Compound & Symmetry & Theory & Remark & Electron effective mass [m0] \\
\hline
Ga$_2$Sb$_2$TeS$_3$Se$_2$ & P1 & PBEsol & - & 0.30 \\
RbSnS$_2$F & P2$_1$/m & r2SCAN & - & 0.69 \\
Sr2Ca4TeSe5 & C2/m & r2SCAN & doubtful & 0.39 \\
FeRu$_3$Ga$_{12}$ & Amm2 & r2SCAN+rVV10 & - & 0.79 \\
Sb$_2$Te$_2$O$_7$ & C2/m & PBEsol & - & 0.69 \\
Zn$_3$SbI$_3$ & Pm & MS-PBEl & - & 0.17 \\
RbYSTe & R3m & r2SCAN & - & 0.55 \\
In$_2$Ga$_2$TeSe$_2$S & Cm & r2SCAN+D3(BJ) & - & 0.18 \\
RbAgS & P-6m2 & MS0 & - & 0.12 \\
sodium tin bromide & Cmc2_1 & r2SCAN+rVV10 & - & 0.58 \\
HfSn$_2$S$_6$ & R-3 & rVV10 & - & 0.50 \\
Mg$_2$Cd$_3$ZnSe$_6$ & C222 & PBEsol & - & 0.11 \\